## TaWMo4Al2 (space group R-3m)
HSE06 results
electronic density of states near the Fermi level (within about 0.4 eV): 0.776 states/eV per atom